{"compound": "rhombohedral Nd2Fe15Co2(10-11)", "space_group": "R-3m, #166", "method": "r2SCAN", "work function [eV]": 3.57}